Computed values

gallium monoarsenide, interstitial Li neighboring a substitutional Be impurity at the Ga site, charge 0, atom: As with 1 Be at 2.35 Å, 3 Ga at 2.46 to 2.49 Å and 1 Li at 2.68 Å, 2.3 Å from the defect by r²SCAN ΔSCF (remark: such values missed their lab check; one k-point can split like atoms by about 0.3 eV) => binding-energy shift of the As 3d photoemission peak from its position in the defect-free material -0.09 eV, As 3d initial-state CLS vs. defect-free bulk -0.12 eV, final-state term of the As 3d CLS (referenced to the defect-free bulk) 0.03 eV